Computed values

Q: What does r2SCAN give for Zr5InSb2 (I4/mcm)?
A: The 4d orbital population per Zr atom (occupied states) is 3.2, the barycentre of the filled part of the Zr 4d band referenced to the Fermi energy is -1.70 eV, the 5s orbital population per In atom (occupied states) is 1.1, the barycentre of the filled part of the In 5s band referenced to the Fermi energy is -6.34 eV, the 5p orbital population per In atom (occupied states) is 2.5 and the barycentre of the filled part of the In 5p band referenced to the Fermi energy is -2.59 eV.

Task: estimate the r2SCAN result for MoRhPt2 (Pmm2).
Answer: total DOS at the Fermi energy calculated with SOC 0.76 per eV per atom